| formula | system | method | remark | relative energy versus the ground-state form with site point symmetry mm2 [eV] | mean bond distance between the tin atom and its first neighbours [Å] | displacement of the Sn atom from its ideal lattice site [Å] |
|---|---|---|---|---|---|---|
| Si3Ge in the P-4m2 structure with 0.521% substitution of Si by Sn (1.9×10²⁰ cm⁻³) | ordered alloy, periodic array of neutral dopants, site beside 2 Si and 2 Ge, at the undoped r2SCAN lattice, a competing form, moved to the site beside 4 Si, site symmetry -42m | r²SCAN | not checked against measurements | 0.09 | 2.539 | 0.00 |